Calculated properties

formula; space group; functional; result
TlHgMn2Cl8; P-1; r2SCAN+U+rVV10; on-site magnetic moment m_Mn 4.09 μB
orthorhombic VGe2; Fddd, no. 70; r2SCAN; on-site magnetic moment m_V 0.15 μB
triclinic CuMoF6; P-1, no. 2; r2SCAN+U; "on-site magnetic moment m_Cu -0.75 μB; on-site magnetic moment m_Mo 1.05 μB"
TiCo4Ir; F-43m; r2SCAN; "on-site magnetic moment m_Ti -0.65 μB; on-site magnetic moment m_Co 1.90 μB; on-site magnetic moment m_Ir 0.65 μB"